Simulation summary

- AuBiAsI (R3m), on the lattice of AuBiAsBr: SevenNet-0+D3(BJ) (machine-learned potential) (remark: without LO-TO splitting) top zone-centre optical mode 277 cm-1
- Ti2MoIr (Fm-3m, #225): PET-OMAD-S (machine-learned potential) (remark: without LO-TO splitting) top zone-centre optical mode 262 cm-1
- Sc2Fe17C3 (R-3m, #166): PET-OMat-S (machine-learned potential) (remark: without LO-TO splitting) top zone-centre optical mode 717 cm-1
- CdZnSe2 (P3m1, #156), +1% equibiaxial strain in (0001), other strain components zero: Stillinger-Weber (force field) (remark: without LO-TO splitting) top zone-centre optical mode 312 cm-1
- K2LaAlTe4 (C2/m, #12): PBE (remark: without LO-TO splitting) top zone-centre optical mode 236 cm-1
- Sn2GePb (Pmm2, #25): SevenNet-0 (machine-learned potential) (remark: without LO-TO splitting) top zone-centre optical mode 182 cm-1
- Ti5VC4 (P-3m1, #164): PET-OMat-S (machine-learned potential) (remark: without LO-TO splitting) top zone-centre optical mode 666 cm-1
- thallium niobate (Pbcm, #57): SevenNet-l3i5 (machine-learned potential) (remark: without LO-TO splitting) top zone-centre optical mode 880 cm-1